{"formula": "α-quartz SiO2(10-10) with 7.6 vicinal silanols per nm²", "case": "band of the rock of CH3 bonded to Si (the highest in wavenumber of 3 such; 3 modes per cell) at the reacting site after the step O-H* + SiMe3(NMe2) → O-SiMe3* + HNMe2, 1.3 nm² cell", "xc": "rev-vdW-DF2", "remark": "such values missed their lab check in r2SCAN+rVV10; the product may have lower forms", "ω_harm (intensity-weighted mean) [cm⁻¹]": 847}